KMnVCl6 [P312, #149] by r2SCAN+U+rVV10 => local magnetic moment on Mn 4.49 μB, local magnetic moment on V 1.77 μB